At the r2SCAN+rVV10 level, the Ruddlesden–Popper (RP) compound Sr<sub>3</sub>Ti<sub>2</sub>O<sub>7</sub> (epitaxial (001) film, +0.5% in-plane biaxial strain, I4/mmm symmetry) (remark: not checked against measurements) shows a share of O in the valence band edge of 0.98 and a share of Ti in the conduction band edge of 0.94. At the r2SCAN + transition-state theory level, interstitial H in amorphous In-Ga-Zn oxide (In:Ga:Zn = 1:3:6) (154-atom sample no. 1) (remark: a learned potential made the glass; the activation energy is too high, to judge by measurements) shows a log10 of the defect's diffusivity in cm²/s (at 100 °C, Fermi level at the conduction band minimum, with trapping at charge -1) of -17.1, a log10 of the defect's diffusivity in cm²/s (at 200 °C, Fermi level at the conduction band minimum, with trapping at charge -1) of -13.7, a log10 of the defect's diffusivity in cm²/s (at 300 °C, Fermi level at the conduction band minimum, with trapping at charge -1) of -11.5 and a log10 of the defect's diffusivity in cm²/s (at 400 °C, Fermi level at the conduction band minimum, with trapping at charge -1) of -10.0. According to DFT-r2SCAN, Si<sub>3</sub>N<sub>4</sub> (space group P6<sub>3</sub>/m, no. 176) (β-Si<sub>3</sub>N<sub>4</sub> prototype, stretched along [10-10] with all other strains free to relax) has a transverse strain (along [0001], at 1% tensile strain) of -0.1 %, a transverse strain (along [0001], at 2.5% tensile strain) of -0.3 %, a transverse strain (along [0001], at 5% tensile strain) of -0.5 %, a transverse strain (along [0001], at 7.5% tensile strain) of -0.6 %, a transverse strain (along [0001], at 10% tensile strain) of -0.7 % and a transverse strain (along [0001], at 12.5% tensile strain) of -0.8 %. According to harmonic transition-state theory on rev-vdW-DF2, the reaction Ru(C2H5)Cp(CO)2* → Ru(CH3CH)Cp(CO)2* + H* on Ru(0001) precovered with 3.1 C2H5 per nm² (supercell area of 1.59 nm²) (remark: this method missed its lab check on clean surfaces' barriers; the barrier may be too high, as the path starts above the reactants' lowest state; may be too fast, as any rise to the separated fragments isn't counted) has a log10 of the forward rate constant in s⁻¹ (200 °C) of 7.0, a log10 of the forward rate constant in s⁻¹ (300 °C) of 8.1, a log10 of the forward rate constant in s⁻¹ (400 °C) of 8.9 and a log10 of the reaction probability per collision from the gas (300 °C, if the layer doesn't block it) of 0.0. At the DFT-r2SCAN level, rock salt-type AlN:Mg,Ti (8.33% Mg, 8.33% Ti, relative to all cations) (0 GPa, Al<sub>40</sub>Mg<sub>4</sub>Ti<sub>4</sub>N<sub>48</sub> quasirandom supercell, single configuration) (remark: not checked against measurements) shows a lattice constant a of 4.082 Å. According to rev-vdW-DF2, EtCOOH adsorbed on bare θ-TaN(0001), ending in Ta (coverage 1.12 per nm², reacted: split into C3H5 (on Ta), O (on Ta) and OH (on Ta), 2 C-O bonds opened) (remark: the same calculation in r2SCAN+rVV10 missed its lab check; the surface is metastable, as it has a lower form; other products may be lower) has a reactive adsorption energy from the gas (negative if exothermic) of -7.70 eV. At the HSE06 on r2SCAN geometries level, an In atom (neighbours O at 2.09, 2.15, 2.18, 2.25 and 2.28 Å; nearest metal Zn at 2.80 Å; 2.13 Å from the defect) at an O vacancy (charge +1; the missing O was bonded to 1 In, 1 Ga and 2 Zn; nearest metals Ga at 1.9 Å, Zn at 1.9 Å, In at 2.1 Å, Zn at 2.4 Å and In at 3.3 Å) in In-Ga-Zn oxide (amorphous, 1:1:2 metal atomic ratio) (remark: not checked against measurements; a learned potential made the glass; it may ionize in a larger cell; this method's Ga and In couplings were 30 to 70% too small in two measured radicals; the isotropic part lacks core polarization; this form is never the stable one in HSE06) shows an isotropic ¹¹⁵In hyperfine coupling of 221 MHz, a principal ¹¹⁵In hyperfine value (smallest in size) of 199 MHz, a principal ¹¹⁵In hyperfine value (middle in size) of 202 MHz and a principal ¹¹⁵In hyperfine value (largest in size) of 262 MHz. At the LDA + Kubo-Greenwood on PBEsol geometries level, a random distribution of interstitial hydrogen in Al<sub>3</sub>Sc (space group Pm-3m, no. 221) (2.9 for every 100 lattice sites, starting position chosen with an ML potential, no atomic motion, mean over directions) (remark: not checked against measurements; the interstitials may not be on their most stable site; another site could change it twofold or more) shows a residual resistivity of 10.2 μΩ cm and a residual resistivity per defect concentration of 3.5 μΩ cm per % of sites. According to rev-vdW-DF2//r2SCAN+rVV10, the reaction 1/2 H2(g) → H(surface) on Rh(111) + 12.1 H/nm² (adsorbed on the bare surface) (0.75 nm² supercell) (remark: r2SCAN+rVV10 missed its lab check; its electronic state is in doubt; r2SCAN+rVV10's magnetism here may be an artefact) has a mean reaction energy (from zero up to this coverage) of -0.49 eV and a mean reaction energy (from 8.0 per nm² up to this coverage) of -0.46 eV. At the PBE0-D3(BJ)//ωB97X-D3(BJ) level, the gas-phase dissociative electron attachment e⁻ + InCl(NEt2) → In(NEt2)⁻ + Cl (remark: not checked against measurements) shows a thermochemical threshold energy at 0 K of 2.36 eV. At the HSE06 on r2SCAN+rVV10 geometries level, a freestanding (001)-oriented Hf<sub>0.5</sub>Zr<sub>0.5</sub>O<sub>2</sub> thin film 2 cation layers thick, cut from the ferroelectric orthorhombic Pca2_1 phase (polar axis c, Hf and Zr in alternate planes, 1×2 cell, with 1 × (O²⁻ added on the positive face and O²⁻ taken off on the negative face) per 53 Å² cell, faces named by its polarization as cut) (remark: not checked against measurements; the film left that phase as it relaxed, and what it became depends on the search) shows an excess energy per surface area (mean of both faces, relative to the crystal) of 1.077 J/m², an energy relative to the bulk monoclinic (P21/c) phase of 956.3 meV per cation and a vacuum level at the polarization's positive face minus that at its negative face of 0.00 eV. According to r2SCAN-D4//ωB97X-D3(BJ), the gas-phase dissociative ionization e⁻ + Si(OMe)2 → Si(OMe)⁺ + OCH3 + 2 e⁻ (remark: not checked against measurements) has a thermochemical threshold energy at 0 K of 10.90 eV. According to r2SCAN+rVV10//rev-vdW-DF2, the reaction RhH* + H* → Rh* + H2* on Si-terminated MnP-type RhSi(011) (axes b < a < c) (remark: this method puts whole depositions too far uphill) has a reaction energy (each species adsorbed separately) of 0.90 eV. According to r2SCAN+rVV10, Au_4 on TiN(111) with the next N plane completely substituted by NH groups (lowest-energy structure lying parallel to the surface) (remark: an idealized termination) has a shortest Au-Au distance within the cluster of 2.56 Å, a shortest distance to a surface H atom of 2.15 Å, a net Bader charge on the cluster of -0.95 e, a net Hirshfeld spin moment on the cluster of 0.0 μB and an adhesion energy against the free cluster frozen in this shape (positive if bound) of 3.46 eV. At the RPBE//r2SCAN+rVV10 level, the reaction Si3H8(g) → SiH(SiH3)2* + H* (dissociative adsorption; SiH(SiH3)2 goes to the Ge atom and H to the Si atom) at the two atoms of one dimer (bare Si and bare Ge) on clean Si(001)-2×1 (2.36 nm² cell) (remark: r2SCAN+rVV10 missed its lab check on barriers) shows an activation barrier (from the adsorbed state) of 0.29 eV, a transition-state energy (relative to the separated reactants) of 0.44 eV, a reverse barrier of 1.61 eV and an overall barrier (largest rise from any state to a later one) of 0.44 eV. At the RPBE level, the (31-43) twin in hcp Os (remark: the same calculation in r2SCAN missed its lab check) shows a grain boundary energy of 2.428 J/m².